DFT results

* body-centered cubic V: DFT-r2SCAN electronic density of states near the Fermi level (within about 0.2 eV) 1.693 states/eV per atom, mean Fermi speed 4.056 10⁵ m/s
* MgLu, (11-20) film, with a thickness of about 10 Å: PW91 electronic density of states near the Fermi level (within about 0.2 eV) 1.385 states/eV per atom